DFT results

With r²SCAN, we obtain for an O atom (bonded to 3 In; 3.72 Å from the defect) at an O vacancy (charge +2; the missing O was bonded to 3 In; nearest metals In at 2.5 Å, In at 2.9 Å, In at 3.2 Å, In at 3.6 Å and In at 3.8 Å) in amorphous-phase In2O3 (remark: not checked against measurements; a learned potential made the glass; includes a lasting rearrangement of the glass; without the cell's charged background, about 0.2 eV higher per unit of positive charge; with the core hole its sign may differ) an initial-state O 1s core-level binding energy shift relative to the O average in the defect-free film of 0.64 eV and an initial-state O 1s core-level binding energy shift relative to the same atom in the defect-free structure of -0.14 eV. With ωB97M-V//ωB97X-D3(BJ), we obtain for the gas-phase ion-pair formation e⁻ + Rh(thd)(CO)2 → Rh(CO)2⁻ + thd⁺ (rearranged) + e⁻ (thd: 2,2,6,6-tetramethyl-3,5-heptanedionato) (remark: not checked against measurements) a thermochemical reaction threshold ΔE(0 K) of 8.44 eV. Calculations on the (001) twin boundary in the monoclinic phase of ZrO2 with r²SCAN (remark: may depend on the cell's size) yield a r_max of interstitial sites (site centre to nearest nucleus) of 2.15 Å. Calculations on P42/nmc-phase ZrO2 whose cation sites are 3.12% Sr and whose O sites are 1.56% vacant, the vacancies compensating the dopant (in-plane lattice fixed to the polar phase's (001) plane at -2% biaxial strain, most stable orientation of this phase, one Zr31SrO63 special quasirandom structure) with HSE06 on r²SCAN+rVV10 geometries (remark: not checked against measurements) yield a computed band-gap energy (counting any defect levels) of 5.46 eV. With GGA-PBEsol, we obtain for layered hexagonal (held flat) Al0.67Sc0.33N with Ca on 2.08% of the cation sites and Hf on 2.08% of the cation sites (stress-free, one quasi-random Al30Sc16HfCaN48 cell) (remark: not checked against measurements) an a-axis lattice constant of 3.457 Å and a unit-cell dimension along the c axis of 4.296 Å. With rev-vdW-DF2, we obtain for an ordered monolayer of the thiol C18H38S (R-SH → RS* + H*, R = octadecyl, H* on a surface anion) on bare wurtzite ZnO(10-10) (2.98 molecules per nm², 1 per cell) a number of gauche defects in the tails of 0 per cell, a mean molecule–substrate bond count of 2 per molecule and an average S(molecule)–Zn(surface) bond distance of 2.42 Å. With CCSD(T)//ωB97X-D3(BJ), we obtain for the addition reaction MoO2F2 + N2H4 → MoO(NH2NH)(OH)F2 in the gas phase (remark: not checked against measurements; its basis overbinds saddles with such heavy atoms, so the barrier is probably too low) a 298 K activation enthalpy for the singlet channel measured from the separated-reactant asymptote of 56.3 kJ/mol. Calculations on the surface reaction Rh(CH2CHCHCH2)* + O* = Rh* + CH2CHCHCH2O* on the (211) facet of Rh with RPBE//rev-vdW-DF2 (remark: the saddle is only one stage's, and another may be higher; DFT didn't follow the whole path) yield an Ea relative to separately adsorbed reactants of 2.09 eV. Calculations on P6_3mc AlN ((0001) epitaxial film, in-plane biaxial strain +3%) with HSE06 on r²SCAN+rVV10 geometries (remark: this method missed its lab check) yield a computed band-gap energy of 4.99 eV. With optB88-vdW//rev-vdW-DF2, we obtain for HN(CH3)2 adsorbed on the Ni/Si-terminated NiSi(111) surface (remark: the same calculation in rev-vdW-DF2 missed its lab check on binding energies) a Gibbs free energy change on adsorption (harmonic) at 200 °C and 10 Pa of -0.22 eV, a Gibbs free energy change on adsorption (harmonic) at 300 °C and 10 Pa of 0.04 eV and a Gibbs free energy change on adsorption (harmonic) at 400 °C and 10 Pa of 0.30 eV. Calculations on the gas-phase dissociative ionization e⁻ + IrCp2 → IrCp + Cp⁺ + 2 e⁻ with PBE0-D3(BJ)//ωB97X-D3(BJ) (remark: not checked against measurements) yield a thermochemical reaction threshold ΔE(0 K) of 12.81 eV. With RPBE//rev-vdW-DF2, we obtain for Ir(111) with adsorbed C2H4 (remark: the same calculation in rev-vdW-DF2 missed its lab check) a chemisorption or physisorption energy (negative if bound) of -0.61 eV and an E_form using CH4 gas and H2 gas as references of 1.82 eV. With RPBE-D3//r²SCAN+rVV10, we obtain for AlMe3 adsorbed on hydroxylated rutile SnO2(110), with 4.7 terminal OH and 4.7 bridging OH per nm² (coverage 0.78 per nm², intact) (remark: not checked against measurements; depends on the slab's thickness; counts from the monomer, though the vapour can be largely dimers; at best metastable, as a reacted form is lower in r2SCAN+rVV10) an E_slab+ads − E_slab − E_ads,free of -0.99 eV. With transition-state theory on rev-vdW-DF2//r²SCAN+rVV10 (no better than guessing on published processes), we obtain for the initial uptake of bis(cyclopentadienyl)cobalt with no inhibitor on pristine Cu(111) compared to a-Al2O3 with a surface OH density of 7.2 per nm² (gas-phase precursor at a pressure of 10 Pa) (remark: this method missed its lab check on sticking probabilities; first steps on ideal surfaces, not a film's selectivity; one patch of a glass that a learned potential made; the slab has a lower form; this approach missed its lab check on selectivity; uptake on Cu(111) may be too high) a log10[uptake rate on Cu(111) / uptake rate on Al2O3] at 150 °C of 12.6, a log10[uptake rate on Cu(111) / uptake rate on Al2O3] at 250 °C of 9.2 and a log10[uptake rate on Cu(111) / uptake rate on Al2O3] at 350 °C of 6.9. Calculations on an O atom (bonded to 1 Ga and 2 Zn; 3.54 Å from the defect) at an O vacancy holding two H (charge 0; as two H on metals; the missing O was bonded to 4 Zn; nearest metals Zn at 1.7 Å, Zn at 1.8 Å, Zn at 2.8 Å, Zn at 2.9 Å and Zn at 3.7 Å) in gallium zinc oxide (amorphous, 1 Ga per 5 Zn) with LAK on r²SCAN geometries (remark: such values missed their lab check; a learned potential made the glass; the sign means little, as η is near 1) yield a ¹⁷O quadrupolar coupling constant C_Q of -4.84 MHz. Calculations on Al0.83Sc0.17N (wurtzite), Ga content 50% of cation sites (zero pressure, one Ga24Al16Sc8N48 SQS) with r²SCAN+rVV10 yield a density of 4.742 g/cm3, an effective polar phonon frequency perpendicular to c of 583 cm⁻¹ and an effective polar phonon frequency along c of 526 cm⁻¹.